Simulation summary

- TiSi2(001) (C54, bare) vs. SiO2 (amorphous, 4.1 OH/nm²), initial uptake of tricarbonyl(trimethylenemethane)ruthenium after the inhibitor trimethoxy(propyl)silane (100 Pa; a layer with a one-molecule gap in each cell wherever it stays), P_prec = 10 Pa: transition-state theory on rev-vdW-DF2//r2SCAN+rVV10 (no better than guessing on published processes) (remark: this method missed its lab check on sticking probabilities; first steps on ideal surfaces, not a film's selectivity; one patch of a glass that a learned potential made; the reference surface relaxed to a lower form; the slab has a lower form; this approach missed its lab check on selectivity; uptake on TiSi2(001) is rough) lg of the uptake rate on TiSi2(001) relative to that on SiO2, at 150 °C 8.7